First-principles data

At the r²SCAN+rVV10 level, ordered W0.75Mo0.25Te1.5Se0.5 (No. 156) shows an elastic modulus c11 of 152 GPa, an elastic modulus c12 of 30.7 GPa, an elastic modulus c13 of 11.5 GPa, an elastic modulus c33 of 45.9 GPa, an elastic modulus c44 of 17.9 GPa and an elastic modulus c14 of 0.0 GPa. According to r²SCAN+rVV10, SnTaS4 (No. 12) has an elastic modulus c11 of 43.5 GPa, an elastic modulus c12 of 11.6 GPa, an elastic modulus c13 of 32.8 GPa, an elastic modulus c22 of 117 GPa, an elastic modulus c23 of 24.7 GPa and an elastic modulus c33 of 97.1 GPa. At the r²SCAN+U+rVV10 level, Cs3MnBr5 (I4/mcm) shows an elastic modulus c11 of 21.2 GPa, an elastic modulus c12 of 7.7 GPa, an elastic modulus c13 of 11.7 GPa, an elastic modulus c33 of 22.4 GPa, an elastic modulus c44 of 11.6 GPa and an elastic modulus c66 of 8.7 GPa. At the r²SCAN+rVV10 level, C7H6AgN5 (No. 14) shows an elastic modulus c44 of 3.1 GPa, an elastic modulus c55 of 18.0 GPa, an elastic modulus c66 of 2.6 GPa, an elastic modulus c15 of 6.7 GPa, an elastic modulus c25 of -1.8 GPa and an elastic modulus c35 of -16.6 GPa. According to r²SCAN, BaZn6Si2 (No. 123) has an elastic modulus c11 of 145 GPa, an elastic modulus c12 of 20.1 GPa, an elastic modulus c13 of 45.5 GPa, an elastic modulus c33 of 57.7 GPa, an elastic modulus c44 of 49.2 GPa and an elastic modulus c66 of 36.8 GPa. At the r²SCAN+rVV10 level, Ba2In3Bi2 (C2/m) shows an elastic modulus c11 of 45.4 GPa, an elastic modulus c12 of 25.2 GPa, an elastic modulus c13 of 9.9 GPa, an elastic modulus c22 of 46.2 GPa, an elastic modulus c23 of 19.6 GPa and an elastic modulus c33 of 77.0 GPa. According to r²SCAN+rVV10, Ba2SrSnO (No. 74) has an elastic modulus c44 of 37.1 GPa, an elastic modulus c55 of 31.1 GPa and an elastic modulus c66 of 37.8 GPa. At the r²SCAN level, Cu4O(SeO3)3 (No. 2) shows an elastic modulus c44 of 14.9 GPa, an elastic modulus c55 of 21.1 GPa, an elastic modulus c66 of 17.8 GPa, an elastic modulus c14 of -0.4 GPa, an elastic modulus c15 of 0.1 GPa and an elastic modulus c16 of -7.5 GPa. According to r²SCAN+U, BiMnIrO6 (No. 102) has an elastic modulus c11 of 186 GPa, an elastic modulus c12 of 128 GPa, an elastic modulus c13 of 123 GPa, an elastic modulus c33 of 313 GPa, an elastic modulus c44 of 36.1 GPa and an elastic modulus c66 of 151 GPa. At the r²SCAN level, Cr2Te3 (P-31c) shows an elastic modulus c11 of 88.6 GPa, an elastic modulus c12 of 26.2 GPa, an elastic modulus c13 of 28.9 GPa, an elastic modulus c33 of 61.0 GPa, an elastic modulus c44 of 32.7 GPa and an elastic modulus c15 of 4.0 GPa. At the r²SCAN level, Zr2Ir2BiSb (No. 6) shows an elastic modulus c46 of 0.8 GPa. At the r²SCAN level, LuPtSi (No. 62) shows an elastic modulus c11 of 222 GPa, an elastic modulus c12 of 81.2 GPa, an elastic modulus c13 of 94.8 GPa, an elastic modulus c22 of 270 GPa, an elastic modulus c23 of 145 GPa and an elastic modulus c33 of 253 GPa. According to r²SCAN, K3In(IO3)6 (No. 2) has an elastic modulus c45 of 4.4 GPa, an elastic modulus c46 of -4.5 GPa and an elastic modulus c56 of -1.2 GPa. According to r²SCAN, IrZn2 (P4/mmm) has an elastic modulus c11 of 254 GPa, an elastic modulus c12 of 29.5 GPa, an elastic modulus c13 of 116 GPa, an elastic modulus c33 of 284 GPa, an elastic modulus c44 of 89.2 GPa and an elastic modulus c66 of 16.7 GPa. According to r²SCAN, LaPtAlO6 (P312) has an elastic modulus c11 of 247 GPa, an elastic modulus c12 of 121 GPa, an elastic modulus c13 of 105 GPa, an elastic modulus c33 of 192 GPa, an elastic modulus c44 of 52.4 GPa and an elastic modulus c15 of 24.5 GPa. At the r²SCAN level, ZrRh2 (P63/mmc) shows an elastic modulus c11 of 310 GPa, an elastic modulus c12 of 190 GPa, an elastic modulus c13 of 120 GPa, an elastic modulus c33 of 354 GPa and an elastic modulus c44 of 38.1 GPa. At the r²SCAN level, La3Co2Ge4 (No. 12) shows an elastic modulus c11 of 123 GPa, an elastic modulus c12 of 63.1 GPa, an elastic modulus c13 of 41.3 GPa, an elastic modulus c22 of 145 GPa, an elastic modulus c23 of 18.5 GPa and an elastic modulus c33 of 154 GPa. According to r²SCAN+rVV10, C2H7NO3S (No. 14) has an elastic modulus c11 of 40.2 GPa, an elastic modulus c12 of 18.6 GPa, an elastic modulus c13 of 19.0 GPa, an elastic modulus c22 of 57.0 GPa, an elastic modulus c23 of 19.4 GPa and an elastic modulus c33 of 21.0 GPa. According to r²SCAN, Y2Cr2C3 (No. 12) has an elastic modulus c11 of 258 GPa, an elastic modulus c12 of 92.9 GPa, an elastic modulus c13 of 103 GPa, an elastic modulus c22 of 253 GPa, an elastic modulus c23 of 102 GPa and an elastic modulus c33 of 283 GPa. According to r²SCAN, InGaSn (No. 69) (remark: elastically unstable) has an elastic modulus c11 of 55.9 GPa, an elastic modulus c12 of 46.4 GPa, an elastic modulus c13 of 47.7 GPa, an elastic modulus c22 of 49.2 GPa, an elastic modulus c23 of 41.3 GPa and an elastic modulus c33 of 59.5 GPa. At the r²SCAN level, Zr2Co5GaB2 (No. 127) shows an elastic modulus c11 of 307 GPa, an elastic modulus c12 of 88.8 GPa, an elastic modulus c13 of 164 GPa, an elastic modulus c33 of 332 GPa, an elastic modulus c44 of 127 GPa and an elastic modulus c66 of 112 GPa. At the r²SCAN level, Ca3Rh3Zn (Cmcm) shows an elastic modulus c11 of 112 GPa, an elastic modulus c12 of 43.5 GPa, an elastic modulus c13 of 50.8 GPa, an elastic modulus c22 of 100 GPa, an elastic modulus c23 of 60.7 GPa and an elastic modulus c33 of 113 GPa. According to r²SCAN+rVV10, KOsOBr4 (No. 12) has an elastic modulus c11 of 30.2 GPa, an elastic modulus c12 of 8.1 GPa, an elastic modulus c13 of 9.3 GPa, an elastic modulus c22 of 213 GPa, an elastic modulus c23 of 14.4 GPa and an elastic modulus c33 of 42.1 GPa. At the r²SCAN+U level, Sr3TiV2O9 (No. 5) shows an elastic modulus c44 of 114 GPa, an elastic modulus c55 of 109 GPa, an elastic modulus c66 of 112 GPa, an elastic modulus c15 of 6.6 GPa, an elastic modulus c25 of 4.2 GPa and an elastic modulus c35 of 8.0 GPa.